Computed values

Mg$_{3}$PdIn (001) (#12) (8.7 Å film) was studied in DFT (r2SCAN), where its mean nearest-neighbor separation equals 2.717 Å, its film thickness (nucleus to nucleus) equals 6.832 Å and its shortest interatomic contact equals 2.663 Å.
CaAlAsO (11$\bar{2}$0) (#186) (7.8 Å film) was studied in hybrid DFT (HSE06), where its mean nearest-neighbor separation equals 2.008 Å, its film thickness (nucleus to nucleus) equals 6.447 Å and its shortest interatomic contact equals 1.695 Å.